compound  space group  functional  result
tetragonal Ta₄NiGe  No. 124  r²SCAN  (ρλ)_max (worst transport axis) 29.2 ×10⁻¹⁶ Ω m²
rhombohedral BaMg₄AgIn₂  No. 166  r²SCAN  (ρλ)_max (worst transport axis) 38.5 ×10⁻¹⁶ Ω m²
orthorhombic LaY₂Sn  No. 63  r²SCAN  (ρλ)_max (worst transport axis) 55.5 ×10⁻¹⁶ Ω m²; transport spin polarisation 50 %
tetragonal FeRuRh₆  No. 123  r²SCAN  (ρλ)_max (worst transport axis) 11.9 ×10⁻¹⁶ Ω m²